Calculated properties

LDA run on SnPbSi2O8 (space group P2/m) finished: hole eff. mass (directional harmonic avg.) = 1.406 m0
LDA run on Cs2HSeI (space group P21/m) (remark: doubtful) finished: hole eff. mass (directional harmonic avg.) = 1.573 m0
r2SCAN run on Ag2MgGeTe4 (space group I-4) finished: hole eff. mass (directional harmonic avg.) = 0.222 m0, shear modulus (VRH average) = 13.87 GPa, aggregate Young's modulus Y (VRH) = 37.47 GPa, C11 = 53.56 GPa, C12 = 35.12 GPa
mTASK run on trigonal VBrCl (space group P3m1) (remark: not the ground state; doubtful) finished: hole eff. mass (directional harmonic avg.) = 3.719 m0
PBEsol+D3(BJ) run on rhombohedral MgCd4STe4 (space group R3m) finished: hole eff. mass (directional harmonic avg.) = 0.182 m0
PBEsol run on monoclinic Bi4CdMgBa4 (space group Cm) (remark: doubtful: the gap is so narrow that the bands may be inverted) finished: hole eff. mass (directional harmonic avg.) = 0.131 m0
r²SCAN+rVV10 run on Li2CoSnS4 (space group I-42m) finished: hole eff. mass (directional harmonic avg.) = 1.728 m0, maximum spin magnetic moment on a single atom = 2.420 μB
r2SCAN run on orthorhombic Sr3SSe2 (space group Immm) finished: hole eff. mass (directional harmonic avg.) = 0.501 m0
LDA run on tetragonal MgTl2GeS4 (space group I-42m) finished: hole eff. mass (directional harmonic avg.) = 0.528 m0
HSEsol+SOC run on monoclinic CdZn3STe3 (space group Cm) finished: hole eff. mass (directional harmonic avg.) = 0.241 m0, mixing energy relative to Zn4STe3 and Cd4STe3 in the I-42m structure = 5.307 meV atom⁻¹
optPBE-vdW run on trigonal Pt3SnS6Se2 (space group P3m1) finished: hole eff. mass (directional harmonic avg.) = 1.545 m0
rVV10 run on monoclinic InAt3 (space group C2/m) finished: hole eff. mass (directional harmonic avg.) = 0.991 m0
r2SCAN run on MgHgS2 (space group R3m) finished: hole eff. mass (directional harmonic avg.) = 0.353 m0
mTASK run on tetragonal SnGa4Sb2Se (space group I-42m) finished: hole eff. mass (directional harmonic avg.) = 0.085 m0
PBEsol run on tetragonal ThHfSi2O8 (space group I-4m2) finished: hole eff. mass (directional harmonic avg.) = 1.210 m0, shear modulus (VRH average) = 77.67 GPa, aggregate Young's modulus Y (VRH) = 205.9 GPa, highest zone-center phonon frequency of the computed cell = 997.0 cm^-1, mixing energy relative to ThSiO4 and HfSiO4 in the I41/amd structure = 65.06 meV atom⁻¹, Poisson's ratio (Hill) = 0.326
MGGAC run on monoclinic Zn4Ca2S2TeSe3 (space group C2) finished: hole eff. mass (directional harmonic avg.) = 1.103 m0
PBEsol run on tetragonal Li2K2SeTe (space group P4mm) (remark: doubtful) finished: hole eff. mass (directional harmonic avg.) = 0.866 m0
optB86b-vdW run on hexagonal AgCN (space group P6mm) (remark: doubtful: it relaxed to a cell whose proportions differ from the given one's by over 8%) finished: hole eff. mass (directional harmonic avg.) = 1.323 m0, C11 = 22.32 GPa, C12 = 6.57 GPa, C13 = 4.48 GPa, C33 = 500.8 GPa
SCAN run on SrAl2Ge2O8 (space group P-3) (remark: doubtful) finished: hole eff. mass (directional harmonic avg.) = 5.860 m0
r²SCAN+D3(BJ) run on rhombohedral GaRbC2O6 (space group R-3) (remark: doubtful) finished: hole eff. mass (directional harmonic avg.) = 4.304 m0
r2SCAN run on rhombohedral Sn2LiNaCl6 (space group R3) finished: hole eff. mass (directional harmonic avg.) = 3.682 m0, shear modulus (VRH average) = 4.90 GPa, aggregate Young's modulus Y (VRH) = 12.66 GPa, C11 = 20.44 GPa, C12 = 12.01 GPa
GLLB-SC run on orthorhombic Zn2HgS2Se (space group Imm2) finished: hole eff. mass (directional harmonic avg.) = 0.289 m0
r2SCAN run on trigonal Zn5Be3S7Se (space group P3m1) finished: hole eff. mass (directional harmonic avg.) = 0.462 m0
PBEsol run on orthorhombic RbCsGeBrCl3 (space group Imm2) finished: hole eff. mass (directional harmonic avg.) = 0.153 m0, highest zone-center phonon frequency of the computed cell = 200.5 cm^-1
r²SCAN+rVV10 run on trigonal Zn7CaS5Se3 (space group P3m1) finished: hole eff. mass (directional harmonic avg.) = 0.459 m0
r2SCAN run on Sr2HfS4 (space group Pbam) finished: hole eff. mass (directional harmonic avg.) = 0.643 m0
PBEsol run on trigonal SnPb5Se3Te3 (space group P3m1) (remark: doubtful: the gap is so narrow that the bands may be inverted) finished: hole eff. mass (directional harmonic avg.) = 0.084 m0
PBEsol run on In5P4As (space group Imm2) finished: hole eff. mass (directional harmonic avg.) = 0.080 m0, shear modulus (VRH average) = 31.09 GPa, aggregate Young's modulus Y (VRH) = 80.35 GPa, Poisson's ratio (Hill) = 0.292, Vickers hardness (empirical model) = 4.695 GPa
TPSS run on monoclinic Al2InAsPSb (space group C2) (remark: doubtful) finished: hole eff. mass (directional harmonic avg.) = 0.317 m0
r2SCAN run on orthorhombic ordered Ga0.2Al0.8N (space group Immm) finished: hole eff. mass (directional harmonic avg.) = 0.664 m0
r2SCAN run on tetragonal HgK2GeSe4 (space group I-42m) (remark: doubtful) finished: hole eff. mass (directional harmonic avg.) = 1.123 m0
TPSS run on cubic SnPtScLi (space group F-43m) finished: hole eff. mass (directional harmonic avg.) = 0.341 m0